{"formula": "monoclinic hafnium dioxide", "sg": "P2₁/c", "case": "copper interstitial adjacent to a substitutional carbon impurity at the oxygen site", "xc": "PBE0", "remark": "C_O–Cu_i(+7) may not be converged; the host may rearrange around C_O(+6); C_O(+6) may not be converged; a level of C_O–Cu_i may be missing", "binding energy (positive if they attract) (C_O(+6) + Cu_i(+1) → C_O–Cu_i(+7)) [eV]": -0.35}
{"formula": "cubic cadmium(II) telluride", "case": "substitutional phosphorus impurity at the tellurium site adjacent to a substitutional phosphorus impurity at the tellurium site", "xc": "HSE06", "remark": "the host may rearrange around P_Te–P_Te(0)", "binding energy (positive if they attract) (between neutral defects) [eV]": 0.64}